According to r2SCAN, from the optical spectrum, SnBa₂SbO₆ in Fm3̄m has a plasma frequency of the Drude term of 3.66 eV.
According to r2SCAN, from the optical spectrum, Au₃AgRb₃ in Imm2 has a plasma frequency of the Drude term of 3.55 eV.
At the r2SCAN, from the optical spectrum level, CdAu₆Y₂ in I4/mmm (wavelength: 633, thickness: 10) shows a plasma frequency of the Drude term of 5.27 eV.
According to r2SCAN, from the optical spectrum, Ta₃TiSr₄O₁₂ in P4/mmm has a plasma frequency of the Drude term of 4.23 eV.
According to r2SCAN, from the optical spectrum, GaScBiO₄ in R3̄m has a plasma frequency of the Drude term of 3.63 eV.
According to r2SCAN, from the optical spectrum, Y3N2S in P-3m1 has a plasma frequency of the Drude term of 3.66 eV.
According to r2SCAN, from the optical spectrum, In₁₂Cd₁₂Na₅ in P6̄m2 has a plasma frequency of the Drude term of 5.35 eV.
At the r2SCAN, from the optical spectrum level, KSr2Ta3O9 in P-3m1 shows a plasma frequency of the Drude term of 4.10 eV.